Simulation summary

At the DD-PBE0 on HSE06 geometries level, Cl on C's site next to Si on C's site in 4H-SiC (space group P63mc) (4H polytype, charge +2, spin 1/2, on the hexagonal site of C and the quasi-cubic site of C, about Cs symmetry, nucleus: C with 4 Si at 1.87 to 1.90 Å, 4.37 Å from the atom with the most spin, mean of 2 alike) shows an A_iso(¹³C) of 20.9 MHz, a dipolar part of the ¹³C hyperfine interaction, (A∥ − A_iso)/2 of 1.16 MHz and an atomic spin population (Voronoi partitioning) of 0.013 electrons. At the DFT-HSE06 level, a Ge substitutional complexed with a monovacancy in cubic diamond (C) (charge +1, spin 1/2, about C2h symmetry, nucleus: C with 3 C at 1.51 to 1.52 Å and 1 Ge at 2.04 Å, 2.76 Å from the atom with the most spin, mean of 4 alike) shows an A_iso(¹³C) of 25.4 MHz, a dipolar part of the ¹³C hyperfine interaction, (A∥ − A_iso)/2 of 8.87 MHz, an atomic spin population (Voronoi partitioning) of 0.073 electrons, a s contribution to the site's PAW-sphere spin magnetisation of 0.005 electrons and a p-orbital spin population in the atom's PAW sphere of 0.047 electrons.